wurtzite Al<sub>0.67</sub>Sc<sub>0.33</sub>N(0001) film sandwiched between two Pt(111) electrodes under short-circuit boundary conditions, 8 cation planes thick, ordered alloy with zigzag chains of the rarer cation, fcc Pt strained to fit the film, abrupt single-domain model, with Nb in place of the metal of the electrode's first plane at its top interface, polarized toward the top interface, at the interface that the polarization points away from by r2SCAN+rVV10 (remark: not checked against measurements; an electrode reconstructed) → N<sub>contacts</sub>/A for Al(film)–Pt(electrode) 21.7 per nm², shortest Al(film)–Pt(electrode) distance 3.01 Å, average Al(film)–Pt(electrode) bond length 3.04 Å